Simulation summary

Within Boltzmann equation in PBEsol, BiCaK (P4/nmm) (temperature: 300) is found to have a mean κL at 300 K (BTE, PBEsol) of 1.01 W/mK.